Computed values

We ran binary-encounter-Bethe (BEB) theory on G0W0 levels//ωB97X-D3(BJ) on gaseous TiF(OH) (name: fluoro(hydroxo)titanium) (remark: not checked against measurements) and found that its total ionisation cross section σ_ion for 50 eV electrons is 6.60 Å², its total ionisation cross section σ_ion for 70 eV electrons is 7.27 Å², its total ionisation cross section σ_ion for 100 eV electrons is 7.43 Å², its total ionisation cross section σ_ion for 200 eV electrons is 6.41 Å², its total ionisation cross section σ_ion for 500 eV electrons is 4.06 Å² and its total ionisation cross section σ_ion for 1000 eV electrons is 2.54 Å². When the reaction Rh(cod)(Cp)* → Rh(cyclo[CCHCHCHCH])(cod)* + H* on Rh(211) precovered with 1.1 (Cp) per nm² (1.78 nm² cell, cod: 1,5-cyclooctadiene) is calculated with harmonic transition-state theory on rev-vdW-DF2 (remark: this method missed its lab check on clean surfaces' barriers; an adsorbate's ring lies on the surface, and has nearly left its metal; may be too fast, as any rise to the separated fragments isn't counted), the log10(k1/s⁻¹), forward step, T = 200 °C is 9.3, the log10(k1/s⁻¹), forward step, T = 300 °C is 10.1 and the log10(k1/s⁻¹), forward step, T = 400 °C is 10.6. When Cu(P(CH3)3)Cp adsorbed on Al-terminated θ-CuAl2(001) precovered with 6.0 C2H5 per nm² (surface cell area 1.83 nm²) is calculated with RPBE//rev-vdW-DF2 (remark: the same calculation in rev-vdW-DF2 missed its lab check on clean surfaces; the search may have missed a lower arrangement of the layer; it binds differently on the clean surface), the shift in adsorption energy vs. the clean surface (positive if weaker) is 0.76 eV. We ran HSE06 ΔSCF on an O atom (bonded to 3 Al at 1.77 to 1.98 Å; 2.1 Å from the defect's centre; 4.7 Å into the amorphous Al2O3 from the interface) at an O vacancy (charge +2; 4.3 Å into the amorphous Al2O3 from the interface) in a stack of non-crystalline Al2O3 layer over a non-crystalline InGaZnO4 underlayer (remark: atoms' shifts narrowly missed their lab check; one small model of the interface; includes a wider rearrangement of the stack) and found that its core-level shift (CLS) of O 1s from its mean binding energy inside the pristine (defect-free) amorphous Al2O3 is 0.41 eV.